When VNiO₄ [C2/m] (temperature: 300) is calculated with HSE06 hybrid DFT, the share of the heat-carrying phonons' scattering that is by four-phonon collisions at 300 K by the Boltzmann equation in HSE06 is 9.0 % and the free path beyond which half of the heat is carried at 300 K by the Boltzmann equation in HSE06 is 65.3 nm.